## C14H22CuN4 (P-1), at 0.5 GPa
r2SCAN+D3(BJ) results
remark: doubtful: two programs disagree under rVV10
me*: 4.70 m0

## HS2Ta (R3m, no. 160)
rVV10 results
remark: doubtful
me*: 0.69 m0